{"compound": "Co5Ni2Si2Ge2", "space_group": "P3m1", "method": "DFT (r2SCAN)", "volume [Å³ per atom]": 11.7}
{"compound": "LiCrO2 (lithium chromite)", "space_group": "C2/m, no. 12", "system": "-0.75% biaxial strain parallel to (001)", "method": "MACE-MPA-0 (machine-learned potential)", "remark": "doubtful", "energy relative to the unstrained cell [meV/atom]": 1.185, "mean in-plane stress, positive in tension [GPa]": -2.789}
{"compound": "Pb2SO", "space_group": "Pmma, no. 51", "method": "MACE-MPA-0 (machine-learned potential)", "lowest optical phonon at the zone centre (negative if imaginary) [cm⁻¹]": -187.8}
{"compound": "1T-PtS2", "space_group": "P-3m1", "system": "+6.75% shear strain between [11-20] and [0001]", "method": "HSE06+D3", "mean distance to the nearest neighbour [Å]": 2.364, "shortest distance from S to its first shell of neighbours [Å]": 2.364, "longest distance from S to its first shell of neighbours [Å]": 2.374}
{"compound": "Ag (metallic silver)", "system": "+1.5% biaxial strain parallel to (110)", "method": "SevenNet-0 (machine-learned potential)", "energy relative to the unstrained cell [meV/atom]": 2.225, "mean in-plane stress, positive in tension [GPa]": 1.328}
{"compound": "Cu3AuSn6", "space_group": "R-3m, no. 166", "method": "HSEsol", "volume [Å³ per atom]": 21.0}
{"compound": "Ir2Rh4Al3Sn3", "space_group": "Pmmm, no. 47", "method": "PET-OMat-S (machine-learned potential)", "shear modulus (Hill average) [GPa]": 25.02, "Young's modulus (Hill average) [GPa]": 71.54, "Poisson's ratio (Hill average)": 0.430, "longitudinal speed of sound in a polycrystal [km/s]": 4.302, "transverse speed of sound in a polycrystal [km/s]": 1.510, "elastic Debye temperature [K]": 204.7}
{"compound": "Fe5Pt4Ni", "space_group": "P4/mmm, no. 123", "method": "OFR2", "remark": "doubtful: it includes the strain energy of another functional's geometry", "formation energy [eV per atom]": -0.17}
{"compound": "V2MoSe6", "space_group": "P-6m2, no. 187", "method": "rev-vdW-DF2", "net magnetic moment [μB per atom]": 0.18}
{"compound": "RbKNaBi", "space_group": "P6_3mc, no. 186", "method": "hybrid DFT (HSE06)", "calculated band gap [eV]": 0.37}
{"compound": "MoP2 (molybdenum diphosphide)", "space_group": "C2/m, no. 12", "method": "DFT (PBEsol)", "density of states within about 0.2 eV of the Fermi level [states/eV per atom]": 0.219}
{"compound": "C10H8BrN3O2", "space_group": "P2_1/m, no. 11", "system": "+1% biaxial strain parallel to (001)", "method": "TPSSh", "calculated band gap [eV]": 3.19}
{"compound": "La4Pd5In", "space_group": "P4/mmm", "method": "hybrid DFT (HSE06)", "volume [Å³ per atom]": 23.4}
{"compound": "chalcopyrite ZnSiP2", "space_group": "I-42d", "method": "r²SCAN50", "calculated band gap [eV]": 4.10, "measured": "band gap 2.08 eV (300 K, pseudodirect, reflectance spectra)"}
{"compound": "RbAgSiCl6", "space_group": "P312, no. 149", "method": "hybrid DFT (HSE06)", "volume [Å³ per atom]": 30.2}
{"compound": "Al6Se5S", "space_group": "P3m1", "system": "+3% biaxial strain in the (0001) plane", "method": "DFT (LDA)", "mean electron effective mass [electron masses]": 0.47}
{"compound": "NaHSe (sodium hydroselenide)", "space_group": "P2_1/m, no. 11", "method": "DFT (r2SCAN)", "calculated band gap [eV]": 3.20}
{"compound": "Ti2RuRhCo2Al2", "space_group": "P-4m2, no. 115", "method": "PET-OMat-S (machine-learned potential)", "shear modulus (Hill average) [GPa]": 90.57, "Young's modulus (Hill average) [GPa]": 234.8, "elastic constant C11 [GPa]": 322.6, "elastic constant C12 [GPa]": 106.4, "elastic constant C13 [GPa]": 146.6, "elastic constant C33 [GPa]": 284.1}
{"compound": "TlCoCrO6", "space_group": "P312, no. 149", "method": "DFT (PBEsol)", "volume [Å³ per atom]": 10.8}
{"compound": "NiRu7", "space_group": "P-6m2", "system": "-1.5% biaxial strain in the (10-10) plane, other dimensions held", "method": "GFN1-xTB (tight binding)", "energy relative to the unstrained cell [meV/atom]": 8.353, "mean in-plane stress, positive in tension [GPa]": -7.634}
{"compound": "SrMoFeP2", "space_group": "I-4m2, no. 119", "method": "MS-PBEl", "volume [Å³ per atom]": 18.9}
{"compound": "Ge3Sn8C", "space_group": "P3m1, no. 156", "method": "AM05", "density of states within about 0.4 eV of the Fermi level [states/eV per atom]": 0.159}
{"compound": "PrSCl", "space_group": "P4/nmm", "system": "+2.4% shear strain between [110] and [001]", "method": "DFT (r2SCAN)", "remark": "doubtful", "energy relative to the unstrained cell [meV/atom]": 1.278}
{"compound": "AgCuCoSn", "space_group": "Pmmm, no. 47", "system": "shear strain of +4.5% between the [010] and [100] directions", "method": "LAK", "calculated band gap [eV]": 0.00}
{"compound": "ordered Hg0.4Mg0.6S0.2Se0.8", "space_group": "R3m, no. 160", "method": "hybrid DFT (HSE06)", "calculated band gap [eV]": 1.06}
{"compound": "ordered Ta0.25Nb0.75W0.5Mo1.5", "space_group": "Immm, no. 71", "system": "under 3 GPa", "method": "DFT (PBEsol)", "volume [Å³ per atom]": 15.8}
{"compound": "Sr3ZrTi2O9", "space_group": "P-3m1, no. 164", "system": "lattice parameters set to Ba3ZrTi2O9 values", "method": "hybrid DFT (HSE06)", "calculated smallest direct gap [eV]": 3.817, "hole mass (harmonic mean over directions) [m_e]": 1.189}
{"compound": "SnIBr2", "space_group": "C2/m", "system": "-3% biaxial strain in the (001) plane", "method": "r²SCAN+D3(BJ)", "energy relative to the unstrained cell [meV/atom]": 5.445, "mean in-plane stress, positive in tension [GPa]": -0.723}
{"compound": "Ti8Pt", "space_group": "I4/mmm, no. 139", "method": "DFT (PBEsol)", "calculated band gap [eV]": 0.00}
{"compound": "V6MnCo", "space_group": "Amm2", "method": "DFT (PBEsol)", "formation energy [eV per atom]": -0.17}
{"compound": "Sc6C", "space_group": "P-31m, no. 162", "method": "DFT (r2SCAN)", "remark": "doubtful", "mean distance to the nearest neighbour [Å]": 2.261}
{"compound": "ordered Cd0.2Hg0.6Mg0.2Te", "space_group": "R3m, no. 160", "system": "under 4.5 GPa", "method": "hybrid DFT (HSE06)", "change in volume [%]": -8.733}